LDA predicts that lithium indium chloride (Li<sub>2</sub>InCl<sub>3</sub>) (Immm) has a harmonic mean of the directional hole effective masses of 0.741 m₀.
r2SCAN+rVV10 predicts that magnesium indium aluminum oxide (MgInAlO<sub>4</sub>) (R3m) has a harmonic mean of the directional hole effective masses of 2.516 m₀.